Simulation summary

According to AMSET without the carriers' screening of phonons (r2SCAN's bands fitted to HSE06's, with spin-orbit coupling), Ag2ZnGeTe4 (I-4) has an electron mobility at n = 10¹⁹ cm⁻³ and 300 K (AMSET) of 198 cm²/Vs.